| Formula | Space group | System | Functional | Remark | Result |
|---|---|---|---|---|---|
| zircon-type HfSiO4 | - | vacancy-fluorine pair (V_Si–F_O) | PBE0 | F_O–v_Si can rearrange into a lower defect; v_Si(-4) may not be converged; v_Si can rearrange into a lower defect | complex binding energy (positive = bound) for F_O[1+] + V_Si[4−] ⇌ (F_O–V_Si)[3−] 3.44 eV |
| m-HfO2 | - | hydrogen-niobium pair (H_i–Nb_Hf) | HSE06 hybrid DFT | - | complex binding energy (positive = bound) for Nb_Hf[1+] + H_i[1+] ⇌ (Nb_Hf–H_i)[2+] -0.15 eV; complex binding energy (positive = bound) for Nb_Hf[0] + H_i[1+] ⇌ (Nb_Hf–H_i)[1+] 0.08 eV; complex binding energy (positive = bound) for Nb_Hf[1+] + H_i[1−] ⇌ (Nb_Hf–H_i)[0] 0.87 eV; complex binding energy (positive = bound) for Nb_Hf[0] + H_i[1−] ⇌ (Nb_Hf–H_i)[1−] 0.36 eV; complex binding energy (positive = bound) for Nb_Hf[1−] + H_i[1−] ⇌ (Nb_Hf–H_i)[2−] -0.12 eV |
| wurtzite GaN | P63mc | tin-manganese pair (Sn_Ga–Mn_Ga) | HSE06 hybrid DFT | - | complex binding energy (positive = bound) for Mn_Ga[1+] + Sn_Ga[1+] ⇌ (Mn_Ga–Sn_Ga)[2+] -0.35 eV; complex binding energy (positive = bound) for Mn_Ga[0] + Sn_Ga[1+] ⇌ (Mn_Ga–Sn_Ga)[1+] 0.08 eV; complex binding energy (positive = bound) for Mn_Ga[1−] + Sn_Ga[1+] ⇌ (Mn_Ga–Sn_Ga)[0] 0.47 eV |
| ordered Hf0.5Zr0.5O2 | Pc | yttrium-strontium pair (Y_Zr–Sr_Hf), chemically ordered alloy | r2SCAN meta-GGA | - | complex binding energy (positive = bound) for Sr_Hf[0] + Y_Zr[1−] ⇌ (Sr_Hf–Y_Zr)[1−] 0.09 eV; complex binding energy (positive = bound) for Sr_Hf[2−] + Y_Zr[1−] ⇌ (Sr_Hf–Y_Zr)[3−] -0.26 eV |
| monoclinic ZrO2 | P21/c | Ga on Zr's site next to Ge on Zr's site | HSE06 hybrid DFT | the host may rearrange around Ga_Zr–Ge_Zr(+2); the host may rearrange around Ga_Zr(+2) | complex binding energy (positive = bound) for Fermi level at the host's own trapped hole's level 0.36 eV |
| C | Fd-3m | phosphorus-magnesium pair (P_C–Mg_C) | r2SCAN meta-GGA | - | complex binding energy (positive = bound) for Mg_C[0] + P_C[1+] ⇌ (Mg_C–P_C)[1+] 1.55 eV; complex binding energy (positive = bound) for Mg_C[1−] + P_C[1+] ⇌ (Mg_C–P_C)[0] 1.51 eV; complex binding energy (positive = bound) for Mg_C[2−] + P_C[1+] ⇌ (Mg_C–P_C)[1−] 1.40 eV |
| anatase TiO2 | I41/amd | vacancy-aluminum pair (V_O–Al_Ti) | HSE06 hybrid DFT | - | complex binding energy (positive = bound) for Fermi level in the middle of the gap 0.44 eV; complex binding energy (positive = bound) for Fermi level at the conduction band minimum 0.44 eV; complex binding energy (positive = bound) for neutral defects 3.34 eV |
| CuAu-type In0.5Ga0.5As | - | hydrogen-silicon pair (H_i–Si_In), chemically ordered alloy | r2SCAN meta-GGA | - | complex binding energy (positive = bound) for Si_In[1+] + H_i[1+] ⇌ (Si_In–H_i)[2+] -0.17 eV |
| α-Al2O3 | - | titanium-germanium pair (Ti_Al–Ge_Al) | PBE0 | some electrons of Ge_Al–Ti_Al(-3) may be the host's own | complex binding energy (positive = bound) for Ge_Al[2−] + Ti_Al[1−] ⇌ (Ge_Al–Ti_Al)[3−] -0.33 eV |
| quartz (SiO2) | P3221 | tin-sulfur pair (Sn_Si–S_O) | HSE06 hybrid DFT | - | complex binding energy (positive = bound) for Fermi level in the middle of the gap 0.86 eV; complex binding energy (positive = bound) for neutral defects 0.86 eV |
| bixbyite In2O3 | Ia-3 | C on O's site next to a vacancy of O | r2SCAN meta-GGA | C_O–v_O(+6) may not be converged; the host may rearrange around C_O(+4) | complex binding energy (positive = bound) for C_O[4+] + V_O[2+] ⇌ (C_O–V_O)[6+] -1.74 eV |
| c-Si | - | cobalt-zinc pair (Co_i–Zn_Si) | HSE06 hybrid DFT | - | complex binding energy (positive = bound) for Zn_Si[0] + Co_i[1+] ⇌ (Zn_Si–Co_i)[1+] 0.80 eV; complex binding energy (positive = bound) for Zn_Si[1−] + Co_i[1+] ⇌ (Zn_Si–Co_i)[0] 1.04 eV; complex binding energy (positive = bound) for Zn_Si[2−] + Co_i[1+] ⇌ (Zn_Si–Co_i)[1−] 1.29 eV |
| h-BN | P63/mmc | carbon-aluminum pair (C_N–Al_B) | HSE06 hybrid DFT | - | complex binding energy (positive = bound) for Fermi level at the valence band maximum 0.57 eV; complex binding energy (positive = bound) for Fermi level in the middle of the gap -0.34 eV; complex binding energy (positive = bound) for neutral defects -0.21 eV |
| β-Ga2O3 | C2/m | hydrogen-vacancy pair (H_i–V_O) | HSE06 hybrid DFT | - | complex binding energy (positive = bound) for V_O[2+] + H_i[1+] ⇌ (V_O–H_i)[3+] -0.51 eV |
| 4H-SiC | P63mc | fluorine-chlorine pair (F_i–Cl_C) | HSE06 hybrid DFT | - | complex binding energy (positive = bound) for Fermi level at the valence band maximum 0.24 eV; complex binding energy (positive = bound) for Fermi level in the middle of the gap 2.12 eV; complex binding energy (positive = bound) for Fermi level at the conduction band minimum 0.57 eV; complex binding energy (positive = bound) for neutral defects 3.89 eV |
| InGaZnO4 | P2/m | fluorine-nitrogen pair (F_i–N_O), chemically ordered alloy | HSE06 hybrid DFT | N_O–F_i(0) can rearrange into a lower defect; the host may rearrange around N_O–F_i(0); N_O–F_i can rearrange into a lower defect; F_i can rearrange into a lower defect | complex binding energy (positive = bound) for N_O[0] + F_i[0] ⇌ (N_O–F_i)[0] 1.32 eV |